DFT-r2SCAN run on H atom in an interstitial position near the boundary between orthorhombic HfO2(100) and amorphous SiO2, 6.1 Å into the orthorhombic HfO2 from interface 2, bonded to 1 O at charge +1, bonded to 2 Hf at charge -1 (remark: one site in one model; shallow levels aren't counted; its depth differs with its charge) finished: lowest-energy charge state with the Fermi level at the valence-band maximum of orthorhombic HfO2 = 1 e, q_stable at E_F = E_CBM of orthorhombic HfO2 = -1 e
DFT-HSE06 run on vacant O site near the interface of orthorhombic-phase HfO2(100) on amorphous Al2O3, 1.3 Å into the amorphous Al2O3 from interface 1, at a site bonded to 3 Al (remark: one site in one model; shallow levels aren't counted; includes a wider rearrangement of the stack; a lower structure may be missing) finished: lowest-energy charge state with the Fermi level at the valence-band maximum of orthorhombic HfO2 = 2 e, q_stable at E_F = E_CBM of orthorhombic HfO2 = 0.00 e